Calculated properties

HISS gives the (100) facet of NbWMo₄ (space group Cmm2, No. 35) (4.7 Å thick film) (remark: doubtful: it includes the strain energy of another functional's geometry) an E_surf of 3.84 J/m^2.
rMS-RPBEl predicts that a neutral Ti vacancy in TiV4Mo3 (space group P4/mmm) (32-atom cell, from the pure elements) (remark: doubtful: it includes the strain energy of another functional's geometry) has an E_form of 2.77 eV.
r²SCAN predicts that a (10-10) film of TaMoFe4 (about 8 Å thick) (remark: doubtful) has a work function Φ of 4.41 eV.
HSE predicts that BaYAgS₂Se (space group Cmcm, No. 63) has a computed largest gap near EF of 2.336 eV and a computed energy gap between occupied and unoccupied states of 2.336 eV.
r2SCAN+D3(BJ) predicts that ordered SnTe₀.₂₅S₁.₇₅ (space group P3m1, No. 156) has a V/N of 24.5 Å3/atom.
GGA-PBEsol gives the (110) facet of Rb₄HfTe₄ (space group I-42m, No. 121) (10.5 Å thick film) an ionisation energy of 4.24 eV.
LDA predicts that the (100) facet of BaRuP (space group P4/nmm, No. 129) (8.1 Å thick film) has a work function Φ of 3.23 eV.
r²SCAN gives MgCu₂Zn₄ (space group I4/mmm, No. 139) an electronic DOS in a window of about ±0.2 eV centered on the Fermi energy of 0.295 states/eV per atom.
r²SCAN gives the (10-10) facet of Hf₃Pd₂In₃ (space group P-62m, No. 189) (12.9 Å thick film) an electronic DOS in a window of about ±0.2 eV centered on the Fermi energy of 0.656 states/eV per atom.
GGA-PBEsol gives Ni-site Co in CuNiO₂ (space group P6₃/mmc, No. 194) (1-in-8 replacement) an electronic DOS in a window of about ±0.4 eV centered on the Fermi energy of 0.466 states/eV per atom, a spin polarization ratio near the Fermi energy of 65.49 %, a total magnetic moment per cell of 6.741 μ_B and a maximum site-projected spin moment of 0.848 μ_B.
HSE predicts that Cs₄CrSe₂S₂ (space group C2, No. 5) has a maximum site-projected spin moment of 2.332 μ_B and a mixing enthalpy with respect to I-42m Cs₄CrSe₄ and I-42m Cs₄CrS₄ of 0.013 meV atom⁻¹.
r²SCAN predicts that PtZn₇Ag (space group Fmm2, No. 42) has a computed VBM–CBM gap of 0.00 eV.